Computed values

Formula	Case	Functional	Remark	Ti 2p3/2 BE shift from the substrate signal [eV]
clean (100)-oriented TiN surface	surface Ti atom (bonded to 5 N, and to Cl of the adsorbate; level with the adsorbate-free surface's top heavy atom; one of 3 alike) beside reacted GaCl3 (split into ClGa (on Ti) and 2 × Cl (on Ti)), coverage 0.86 per nm²	PBEsol ΔSCF on r2SCAN+rVV10 geometries	its lab check passed, but had no case like this; other products may be lower	0.33
TiO2(001) (anatase, hydroxylated, terminal OH at 4.7 nm⁻²)	Ti atom (in Cl3Ti; bonded to 3 Cl, and to 2 O of the surface) of the adsorbed product of the step O-H* + TiCl4 → O-TiCl3* + HCl, coverage 0.78 per nm²	PBEsol ΔSCF on r2SCAN+rVV10 geometries	its lab check passed, but had no case like this; the real surface's full reconstruction is left out; the product may have lower forms; less sure for a transition metal in a compound	-0.39